Calculated properties

Formula  System  Functional  Remark  Log10 of the uptake rate on Mo(110) over that on SiOCH (250 °C)  Log10 of the uptake rate on Mo(110) over that on SiOCH (350 °C)
bare Mo(110) versus methylated amorphous SiO2 (a model of SiOCH), with 2.8 Si-CH3 and 1.4 OH per nm²  initial uptake of tricarbonyl(trimethylenemethane)ruthenium after the inhibitor bis(dimethylamino)dimethylsilane (100 Pa; a full layer wherever it stays), precursor at 10 Pa  transition-state theory on r2SCAN+rVV10 (no better than guessing on published processes)  this method missed its lab check on sticking probabilities; first steps on ideal surfaces, not a film's selectivity; one patch of a glass that a learned potential made; the slab may have a lower form; this approach missed its lab check on selectivity; uptake on Mo(110) may be too high; uptake on SiOCH may be too high  18.4  15.6